Compound, System, Method, "κ_Eckart (highest TS, 100 °C)", "κ_Eckart (highest TS, 200 °C)", "κ_Eckart (highest TS, 300 °C)", "κ_Eckart (highest TS, 400 °C)"
gas-phase ligand-exchange reaction Ir(CH2CHCH2)(CO)3 + BH3 → IrH(CO)3 + BH2CH2CHCH2, -, ωB97M-V//ωB97X-D3(BJ), 1, 1, 1, 1
the gas-phase abstraction Ru(dmpd)2 + OH → Ru(CH3C(CH2)CHC(CH2)CH2)(dmpd) + H2O, "dmpd: 2,4-dimethylpentadienyl", ωB97M-V//ωB97X-D3(BJ), 1, 1, 1, 1
the gas-phase ligand exchange Si(CH3)4 + Zn(C2H5)2 → Si(CH2CH3)(CH3)3 + Zn(C2H5)(CH3), -, ωB97M-V//ωB97X-D3(BJ), 1, 1, 1, 1
gas-phase ligand-exchange reaction TiI4 + SiH2Cl2 → TiHI3 + SiHCl2I, -, ωB97M-V//ωB97X-D3(BJ), 1, 1, 1, 1
gas-phase ligand exchange Ir(Me-amd)(CO)2 + BH3 → IrH(CO)2 + BH2N(C(CH3)(NCH3))(CH3), "Me-amd: N,N'-dimethylacetamidinate", ωB97M-V//ωB97X-D3(BJ), 1, 1, 1, 1
gas-phase abstraction Pt(MeCp)(CH3)3 + NH2 → Pt(cyclo[C(CH2)CHCHCHCH])(CH3)3 + NH3, -, ωB97M-V//ωB97X-D3(BJ), 8.2, 3.6, 2.4, 1.9
the gas-phase ligand exchange SiHCl3 + BCl3 → SiCl4 + BHCl2, -, ωB97M-V//ωB97X-D3(BJ), 1, 1, 1, 1
gas-phase ligand-exchange reaction RhCl3 + Zn(C2H5)2 → Rh(C2H5)Cl2 + Zn(C2H5)Cl, -, ωB97M-V//ωB97X-D3(BJ), 1, 1, 1, 1